Within r2SCAN+rVV10, hydroxyl-terminated cubic bixbyite In2O3(111) carrying 3.4 bridging OH groups per nm², after 0.6 OH groups per nm² were each replaced by one Cl (1.78 nm² slab cell) (remark: from a provisional projection) is found to have a mean ICOHP per Cl-In bond, added Cl with 2 In neighbors of -2.74 eV and a mean Cl-In bond order (ICOBI) for added Cl bonded to 2 In of 0.38.